Formula & Symmetry & Theory & V/N [Å³ per atom] \\
\hline
Ba2YFe3O7 & C2/m & PBE+U & 14.3 \\
NbV4MoC6 & P-6m2 & PET-OMat-S (machine-learned potential) & 9.8 \\